DFT results

Calculations on SiGe:Mn (F-43m, [Mn] = 1.5×10²¹ cm⁻³, 6.25% of the Ge sublattice) (ordered alloy, periodic dopants in charge state q = 0, undoped lattice parameters from r2SCAN, w/o SOC) with TASK on r2SCAN geometries (remark: not checked against measurements; its carriers are neither clearly free nor bound) yield a CBM energy of the doped crystal relative to the pristine CBM, after alignment at the host cores of 0.053 eV, an unfolded weight at the conduction band edge Ec of 72 %, a manganese character of the conduction band edge of 19 % and a CBM exchange splitting ΔEex (minority − majority) of -0.344 eV.